| Formula | Symmetry | Theory | Remark | Energy relative to the ordered Fmm2 structure [meV atom⁻¹] |
|---|---|---|---|---|
| Zr₄N₄AtI₃ | Amm2 | rev-vdW-DF2 | - | 0.462 |
| CdLi₂SiS₂Se₂ | Cc | DFT (LDA) | doubtful: it includes the strain energy of another functional's geometry | -2.201 |
| CdAg₂SiSe₂Te₂ | Cm | DFT-PBEsol | - | -4.034 |
| Zr₄N₄BrClI₂ | Ama2 | SOGGA | doubtful: it includes the strain energy of another functional's geometry | -3.449 |
| Cu2CdSnS2Se2 | Pc | DFT-r2SCAN | - | -1.690 |